First-principles data

When B on Ga's site next to F on N's site in wurtzite GaN [P63mc] (charge 0, C3v symmetry, atom: the defect's B, with 1 F and 3 N as neighbours) is calculated with DFT (r2SCAN), the ω_E (stiffest axis, all other atoms clamped) is 851 1/cm, the single-atom vibrational frequency along the axis of intermediate stiffness with all other atoms frozen is 677 1/cm and the single-atom vibrational frequency in the softest direction with all other atoms frozen is 665 1/cm. When the dissociation of adsorbed Al(CH3CH(CH2)CH3)F2 into adsorbed AlF2 and adsorbed CH3CH(CH2)CH3 on Al/Ni-terminated NiAl(110) is calculated with optB88-vdW//rev-vdW-DF2 (remark: this method puts whole depositions too far uphill), the ΔE of reaction with adsorbates at infinite separation is 0.78 eV. When H at an interstitial site in MgO (magnesium oxide) [Fm-3m] (energetically preferred configuration in each charge state) is calculated with DFT (r2SCAN) (remark: not checked against measurements), the (+/-) charge transition level above the VBM is 4.02 eV, the pressure coefficient of the energy separation from the VBM up to the (+1/-1) level is 19 meV/GPa and the d(E_C − E_T)/dp, +1/-1 level is 42 meV/GPa. We ran r2SCAN+rVV10 on a Sn atom (bonded to 3 N and C) of gaseous (tert-butyl)tris(dimethylamido)tin (Sn(tBu)(NMe2)3) (isolated molecular species) and found that its shortest Sn–N bond length is 2.03 Å, its distance from Sn to its farthest bonded N neighbor is 2.04 Å and its bond distance R(Sn–C) is 2.19 Å. We ran rev-vdW-DF2 on (CH3)3CN on W(110) (remark: this method missed its lab check) and found that its formation energy taking CH4(g), NH3(g) and H2(g) as reference states is 0.54 eV. We ran binary-encounter-Bethe (BEB) theory on Hartree-Fock orbitals with an ωB97M-V threshold on gaseous SiF(NH2)3 (name: triaminofluorosilane) (remark: not checked against measurements) and found that its electron-impact TICS at 10 eV is 0.0491 Å², its electron-impact TICS at 12 eV is 0.353 Å², its electron-impact TICS at 15 eV is 1.18 Å², its electron-impact TICS at 20 eV is 3.02 Å², its electron-impact TICS at 30 eV is 6.41 Å² and its electron-impact TICS at 50 eV is 9.64 Å². When a Pt atom (bonded to 9 Pt at 2.72 to 2.85 Å; in the electrode's outer plane) in a stack of amorphous HfO2 between Pt(111) electrodes is calculated with PBEsol ΔSCF on r2SCAN geometries (remark: atoms' shifts narrowly missed their lab check; one small model of the interface; the stack has a lower, rebuilt form), the ΔBE (Pt 4f, vs. electrode-interior mean) is -0.23 eV, the initial-state contribution to the Pt 4f core-level shift relative to the mean line inside the electrode is -0.32 eV and the final-state contribution to the Pt 4f core-level shift relative to the mean line inside the electrode is 0.09 eV. When a Ga atom (bonded to 4 O at 1.82 to 1.92 Å) in amorphous phase of In-Ga-Zn-O with 2:1:2 cation stoichiometry (melt-quench model no. 1, without defects) is calculated with HSE06 on r2SCAN geometries (remark: such values missed their lab check; a learned potential made the glass), the ⁷¹Ga C_Q is 17.3 MHz. We ran r2SCAN+rVV10 on a surface Al atom (bonded to 3 N, and to F of the adsorbate; 1.9 Å below the adsorbate-free surface's top heavy atom) beside reacted XeF2 (split into Xe (with no bond to the surface), F (with no bond to the surface) and F (on Al)) on AlN(0001), with NH2 on three in four of the top Al atoms and NH3 on the rest (coverage 1.00 per nm²) (remark: the slab has an unscreened polarization field; other products may be lower) and found that its shortest Al–N bond length is 1.87 Å, its distance from Al to its farthest bonded N neighbor is 1.89 Å and its Al–F(ads) bond length is 1.71 Å. We ran ωB97X-D3(BJ) on gaseous ZrCl3(OtBu)⁺ (doublet, cation of: (tert-butoxo)trichlorozirconium) and found that its zero-point energy E_ZP is 3.452 eV. We ran r2SCAN on r2SCAN+rVV10 geometries on a surface Ru atom (bonded to H and 9 Ru; 1.2 Å below the adsorbate-free surface's top heavy atom) beside the adsorbed product of the step NH3 → NH2* + H* (NH3 dissociates at a bond to H) on Ru(0001), with a quarter layer of O in hcp hollows (2×2) (coverage 0.99 per nm²) (remark: the product may have lower forms) and found that its ground-state Bader charge of Ru is 0.04 e and its Bader atomic charge q(Ru) in the core-hole final state, hole charge counted is -0.25 e. When gaseous CdBr⁺ (singlet, cation of: cadmium monobromide) is calculated with ωB97X-D3(BJ), the Hirshfeld charge of the cadmium atom is 1.02 e and the Hirshfeld charge of the bromine atom is -0.02 e. When a bilayer of α-In2Se3 (fourfold side up) on α-In2Se3 (fourfold side down) with its upper layer shifted 1/6 of the cell's long diagonal from AbBcA AcBbA stacking (at -1% biaxial strain, sites lettered from the bottom, anions in capitals, AbBcA BaCcB is at 1/3) is calculated with r2SCAN+rVV10 (remark: not checked against measurements; a layer's own planes slip at some shifts, so it may keep its form only by symmetry), the total energy minus that of the AbBcA BaCcB-stacked structure is 53.75 meV per unit cell, the vertical distance between the nearest atomic planes of adjacent layers is 3.402 Å and the electrostatic potential difference (vacuum above minus vacuum below) is 7.4 mV. We ran RPBE on rescaled r2SCAN geometries on a freestanding (110) thin film (t = 1.13 nm) of Al (aluminum) [Fm-3m] (number of atomic layers: 8, T: 300 K, transport axis: [001]) (remark: not checked against measurements) and found that its ballistic conductance per width G/W at -0.2 eV relative to the Fermi level is 18.1 G₀/nm, its ballistic conductance per width G/W at -0.1 eV relative to the Fermi level is 18.9 G₀/nm, its ballistic conductance per width G/W at +0.1 eV relative to the Fermi level is 18.4 G₀/nm and its ballistic conductance per width G/W at +0.2 eV relative to the Fermi level is 18.1 G₀/nm. When the reaction Al-O + H2S → Al-SH + H-O of one molecule with one Al-O bond in non-crystalline Al2O3 (at one 1.88 Å bond selected for low transition-state and product energies, attacked Al coordinated by 5 O, leaving O by 3 Al, Al–O–Al angles of 94° and 131° to the breaking bond) is calculated with transition-state theory on r2SCAN+rVV10 (remark: not checked against measurements; a learned potential made the glass; other bonds change too; may be several orders of magnitude too high; the search is unsure in glasses with a metal; the attacked bond doesn't fully break; a higher saddle may lie on the way; no tunnelling or back reaction), the log10 of the rate constant in s⁻¹ from the pre-reaction complex at 25 °C is 9.0 and the log10 of the rate in s⁻¹, normalized per bond, at the equilibrium gas loading for 1 bar and 25 °C is -9.4. We ran HSE06-D3(BJ) on r2SCAN+rVV10 geometries on a single Cl2 molecule on a free-standing h-BN monolayer with a pore formed by removing one six-membered ring and passivating each of the 6 edge atoms with one H (dissociated) (remark: bonds of the sheet break open; the molecule pulls one of the sheet's atoms from its place; HCl comes free of the sheet; one such state, which may not be the lowest) and found that its theoretical HOMO–LUMO gap at the Γ point in a periodic sheet of 72 atoms is 5.64 eV. When the aqueous C2H9N2⁺ ion (singlet, protonated at amine N; ligand, in any protonation state: ethylenediamine) is calculated with ωB97M-V/SMD//B3LYP-D4 with no outer waters, the intrinsic atomic orbital (IAO) charge of the most negative donor atom is -0.72 e and the most positive IAO partial charge among the hydrogen atoms is 0.390 e. When the second transition state in the aqueous cleavage of the Sn-O bond of Sn(OH)3-OSi(OH)3 (a cluster model of a silicate of Sn) by HF (3 further explicit waters, etchant at 1 mol/L, a path on which the metal first binds the new group; at this point: Sn-O breaks) is calculated with ωB97M-V/SMD//B3LYP-D4, the WBI of the Sn–O bond to the leaving group is 0.05, the IAO charge on the central Sn atom is 2.03 e and the leaving-oxygen IAO charge is -0.92 e. When N on Ge's site next to Si on Ge's site in diamond-cubic Ge [Fd-3m] (net spin 1 μB at charge 0 and 0 μB at charge -1) is calculated with HISS (remark: this method missed its lab check), the acceptor ionization energy (0/-) is 0.53 eV and the (0/-) charge transition level below the CBM is 0.54 eV. We ran DFT (r2SCAN) on an Ru atom dissolved interstitially in amorphous Al2SiO5 (net charge +3, mean of per-cell minimum-energy sites) (remark: a learned potential made the glass) and found that its Bader partial charge of ruthenium is 1.55 e and its N↑ − N↓ is 2 Bohr magnetons. When bond cleavage in gaseous YCl3⁻ yielding YCl2⁻ and a neutral Cl atom is calculated with ωB97M-V//ωB97X-D3(BJ) (remark: not checked against measurements), the 0 K dissociation energy is 5.21 eV. When a two-atom system of uncharged P and Ru in free space (energy: CM frame, scattering: classical, potential: repulsive part, state: lowest found) is calculated with scalar-relativistic PBE0 (remark: not checked against measurements), the σ_MT(E = 100 eV) is 3.62 Å², the σ_MT(E = 300 eV) is 2.28 Å², the σ_MT(E = 1000 eV) is 1.16 Å² and the σ_MT(E = 3000 eV) is 0.560 Å². When the aqueous cleavage of the Zr-N bond of ZrF3-NHZr(OH)3 (a cluster model of the oxidised surface of a nitride of Zr) by HF2⁻ (3 further explicit waters, etchant at 1 mol/L, a path on which the metal first binds the new group) is calculated with PBE0-D3(BJ)/SMD//B3LYP-D4 (remark: this method missed its lab check; the change with temperature is unreliable; another path, with a much lower barrier, may be taken instead; the metal has fewer neighbors than in many solids, so may react far more easily than its film; the metal may hold too few waters; ωB97M-V's barriers on metals are below measured ones; forms with a further bridge, which can be much lower, were left out), the lg(k/s⁻¹) per bond from Eyring theory at 80 °C and c(etchant) = 1 mol/L is 1.7. When GaN, layered hexagonal, buckling suppressed by constraint, Sc dopant on 66.7% of cation sites (fully relaxed Sc32Ga16N48 supercell, one special quasi-random structure) is calculated with r2SCAN+rVV10 (remark: not checked against measurements), the energy referenced to the wurtzite polymorph is 9.6 meV per formula unit. We ran optB88-vdW//rev-vdW-DF2 on dissociation of adsorbed SiH2F2 into SiH2F* and F* on Si-terminated t-WSi2(112) (tetragonal) (remark: the same calculation in rev-vdW-DF2 missed its lab check) and found that its transition-state energy relative to the adsorbed reactant is 0.62 eV and its transition-state energy relative to the gas-phase reactant is 0.32 eV. We ran scalar-relativistic r2SCAN on an isolated pair of neutral Ne and W atoms (lowest electronic state found, positive if the W end is positive) and found that its dipole moment μ at an interatomic distance of 2 Å is -3.09 D, its dipole moment μ at an interatomic distance of 2.2 Å is -2.16 D, its dipole moment μ at an interatomic distance of 2.4 Å is -1.49 D, its dipole moment μ at an interatomic distance of 2.6 Å is -1.01 D, its dipole moment μ at an interatomic distance of 2.8 Å is -0.67 D and its dipole moment μ at an interatomic distance of 3 Å is -0.43 D. When the aqueous cleavage of the Si-O bond of SiF3-OAs(OH)2 (a cluster model of arsenic-doped oxide) by acid hydrolysis with H3O⁺ (3 added explicit waters, c(etchant) = 1 mol/L, along the associative path) is calculated with ωB97M-V/SMD//B3LYP-D4 (remark: this method missed its lab check; the change with temperature is unreliable; probably too high, as the hydronium must stay beside the bond), the free energy of activation ΔG_act (80 °C, max. rise from reactants or any prior minimum) is 72.2 kJ mol⁻¹, the lg(k/s⁻¹) per bond from Eyring theory at 80 °C and c(etchant) = 1 mol/L is 2.2, the free energy of activation ΔG_act (160 °C, max. rise from reactants or any prior minimum) is 91.3 kJ mol⁻¹ and the lg(k/s⁻¹) per bond from Eyring theory at 160 °C and c(etchant) = 1 mol/L is 1.9. When the gas-phase dissociation SiEt4⁺ → SiEt3 + C2H5⁺ is calculated with ωB97M-V//ωB97X-D3(BJ) (remark: not checked against measurements), the 0 K dissociation energy is 3.20 eV. When a Zn atom (bonded to 4 O; 2.48 Å from the defect) at interstitial H (charge +1; as a hydroxyl; nearest metals Ga at 2.4 Å, Zn at 2.5 Å, In at 2.7 Å, Ga at 2.8 Å and In at 3.1 Å) in amorphous InGaZnO4 (a-InGaZnO4) is calculated with HSE06 on r2SCAN geometries (remark: such values missed their lab check; a learned potential made the glass), the nuclear quadrupole coupling constant C_Q of ⁶⁷Zn is 19.1 MHz. We ran binary-encounter-Bethe (BEB) theory on Hartree-Fock orbitals with an ωB97M-V threshold on gaseous Al(NEtMe2) (name: (ethyldimethylamine)aluminium) (remark: not checked against measurements) and found that its k_ion (Maxwellian electrons, k_BT = 2 eV) is 8e-15 m³/s, its k_ion (Maxwellian electrons, k_BT = 3 eV) is 2.3e-14 m³/s, its k_ion (Maxwellian electrons, k_BT = 5 eV) is 6.7e-14 m³/s and its k_ion (Maxwellian electrons, k_BT = 10 eV) is 1.9e-13 m³/s. When the reaction C5H13O3Si* + H* → C5H14O3Si at a full inhibitor layer of trimethoxy(propyl)silane (bound by Si(nPr)(OMe)3 + H* → SiC5H13O2* + CH4O; 2.8 per nm²) on amorphous SiO2 with 4.1 OH per nm² (1.45 nm² cell) is calculated with transition-state theory on r2SCAN+rVV10 (remark: this method missed its lab check on layers' densities and losses; a higher saddle may lie on the way; one patch of a glass that a learned potential made; the loss may only thin the layer; the slab has a lower form; with estimated vibrations), the log₁₀ of the net reaction rate per surface site (s⁻¹) at 150 °C, side reactions ignored is -30.4, the log₁₀ of the net reaction rate per surface site (s⁻¹) at 250 °C, side reactions ignored is -22.2, the log₁₀ of the net reaction rate per surface site (s⁻¹) at 350 °C, side reactions ignored is -16.6 and the log₁₀ of the net reaction rate per surface site (s⁻¹) at 450 °C, side reactions ignored is -12.5. We ran rev-vdW-DF2 on OC(O)CC(O)CO on Cu(111) (remark: some starts fell apart, so it may be short-lived) and found that its shortest adsorbate-to-substrate C–Cu bond distance is 2.00 Å, its shortest adsorbate-to-substrate O–Cu bond distance is 1.99 Å, its d_max(O-C) within the adsorbate is 1.38 Å and its maximum C-C bond length within the adsorbate is 1.65 Å.